In₂Ag₂Cu₄Pd (C2/m, monoclinic) by SOGGA => density of states within about 0.2 eV of the Fermi energy 0.329 states/eV per atom